First-principles data

According to r2SCAN+rVV10 on rescaled PBEsol geometries, the type-B close-packed step edge with a triangular microfacet on the Ti-terminated (111) face of titanium mononitride (TiN) (Fm-3m) (not reconstructed, height of one monolayer) (remark: not checked against measurements; run without spin, though a magnetic state lies lower; the unreconstructed terrace may be unstable against steps; fitted to a few narrow terraces) has a step interaction parameter A (E$_{int}$/L = A/w² for step length L and terrace width w) of 1519 meV Å.